r2SCAN predicts that orthorhombic La6Mg5Al (Cmmm) has a shortest La–Al distance of 3.32 angstrom and a shortest La–Mg distance of 3.38 angstrom. r2SCAN+rVV10 predicts that monoclinic BaAuVTe3 (P2_1/m) has a shortest Au–Te distance of 2.70 angstrom, a shortest V–Te distance of 2.77 angstrom and a shortest Ba–Au distance of 3.41 angstrom.